Compound  Symmetry  Case  Functional  Remark  log10 permeability in atoms/(m·s) at 100 °C  log10 permeability in atoms/(m·s) at 400 °C  log10 permeability in atoms/(m·s) at 800 °C
hexagonal TaN  P-62m, hexagonal  Br<sub>i</sub> diffusion, at rest Br takes a site of N and pushes that atom out, in the fastest direction, along [001], under 1 bar of Br2, as if the solution stayed dilute and no compound formed  r2SCAN + harmonic transition-state theory  not checked against measurements; the small cell strains the interstitial, raising its energy; the small cell strains the saddle, raising its energy; one saddle of the network is mostly a move of host atoms, with an assumed prefactor; a lower path may have been missed  -155.8  -78.6  -42.8